| Compound | Symmetry | Functional | Size of the spin moment per vanadium atom with spin-orbit interaction included [Bohr magnetons] |
|---|---|---|---|
| V2TaTiGe2 | P4mm | DFT (r2SCAN) | 0.47 |